## (0001)-oriented α-Al2O3 with a hydroxylated surface (15.3 bridging OH sites/nm²), band of the bend of OH bonded to two Al and Hf (the 3rd highest in wavenumber of 3 such; 2 modes per cell) at the reacting site after the step O-H* + Hf(OMe)4 → O-Hf(OMe)3* + MeOH, 1.4 nm² cell
rev-vdW-DF2 results
remark: such values missed their lab check in r2SCAN+rVV10; the product may have lower forms; less sure, as it couples to atoms that were held
harmonic wavenumber (intensity-weighted mean): 801 cm-1

## OH-terminated amorphous SiO2 (4.1 OH nm⁻²), band of the bend of OH bonded to Si (mixed with the Si-O stretch of OH bonded to Si; motion of the slab's own bonds; the 2nd highest in wavenumber of 4 such; one mode per cell) at the reacting site before the step O-H* + Hf(NEtMe)4 → O-Hf(NEtMe)3* + HNEtMe, 1.5 nm² cell
r2SCAN+rVV10 results
remark: such values missed their lab check in r2SCAN+rVV10; one small patch, and a learned potential made the glass
harmonic wavenumber: 1063 cm-1